Computed values

* a-O-Hf (33.3 at.% Hf, balance O), interstitial zinc atom, mean over sites, Fermi level at the valence band's top, against hcp Zn: r2SCAN (remark: the same calculation in HSE06 failed its lab check; a learned potential made the glass) formation energy (charge +2) -3.55 eV, formation energy (charge +1) -0.03 eV, formation energy (charge 0) 2.51 eV